Computed values

## Ca4In2O [I41/amd]
DFT-PBEsol results
compression modulus: 48 GPa

## Fe3Co2Pt4Ni [Pmm2, no. 25], (110) surface, 8.6 Å thick layer
DFT-PBEsol results
magnetic moment per atom: 1.46 μB per atom

## Mg8La [I4/mmm, no. 139], (110) surface, 6.8 Å thick layer
DFT (LDA) results
electron work function: 3.54 eV

## MnSeF [P3m1, no. 156]
DFT-HSE06 results
density of states within about 0.2 eV of the Fermi energy: 0.224 states/eV per atom
spin polarization near E_F: 99.84 %
largest local magnetic moment (spin contribution): 4.178 Bohr magnetons

## Ti6Bi2N [P-3m1, no. 164]
r2SCAN+rVV10+SOC results
density of states within about 0.2 eV of the Fermi energy: 0.940 states/eV per atom

## CrNi4 [I4/m], (110) surface, 3.9 Å film
DFT-r2SCAN results
average nearest-neighbor distance ⟨d_NN⟩: 2.375 angstrom
extent of the slab's atomic coordinates along the surface normal: 2.944 angstrom
smallest interatomic separation: 2.372 angstrom

## Hf5Ru4Zn [P4/mmm], neutral Hf vacancy (site 1 of 3), 40-atom cell
optB88-vdW results
density of states within about 0.4 eV of the Fermi energy: 0.366 states/eV per atom

## Pb2CdSe2Te [Immm, no. 71]
DFT-PBEsol results
density of states within about 0.4 eV of the Fermi energy: 0.135 states/eV per atom

## YTi2Ga2 [I4/mmm, no. 139], (100) surface, 6.0 Å thick layer
DFT-HSE06 results
magnetic moment per atom: 0.76 μB per atom

## Hf9Re4O3 [P63/mmc, no. 194], neutral Hf-on-Re antisite (Hf_Re) (next to 6 Hf and 6 Re), periodic cell with 32 atoms
DFT-PBEsol results
density of states within about 0.4 eV of the Fermi energy: 0.581 states/eV per atom

## ordered Ta2.5Nb0.5Rh [P-4m2, no. 115], neutral Ta-on-Rh antisite (Ta_Rh), periodic cell with 32 atoms
DFT-PBEsol results
density of states within about 0.4 eV of the Fermi energy: 0.716 states/eV per atom

## 2H-CuAlO2 [P63/mmc], (10-10) surface, 7.4 Å film
r2SCAN+D3(BJ) results
CBM depth below vacuum: 3.08 eV